## Ba₂BiH₂ [I4/mmm]
r2SCAN+rVV10 results
ΔHf: -0.82 eV/atom